- Nb4AlC3 MAX phase, v(C)× defect, C-rich: r2SCAN formation energy 0.5 eV
- MgZr3N4 in Pm-3m, neutral N vacancy, N-rich: r2SCAN formation energy 4.0 eV
- Ba3Hf2O7 in I4/mmm, v(O)× defect, O-rich: r2SCAN formation energy 6.7 eV
- RhAsO4 in I41md, v(O)× defect, O-rich: r2SCAN formation energy 2.9 eV
- Tl2BeGeTe4 in I-42m, v(Ge)× defect, Ge-rich: r²SCAN+rVV10 formation energy 1.7 eV
- As2Te2S in R-3m, v(S)× defect, S-rich: r²SCAN+rVV10 formation energy 1.9 eV
- ordered Hg0.8Cd0.2Se in I-4m2, v(Cd)× defect, Cd-rich: r²SCAN+rVV10 formation energy 2.9 eV
- Aurivillius-phase Bi2W2O9 in Pbcn, v(O)× defect, O-rich: r2SCAN formation energy 3.9 eV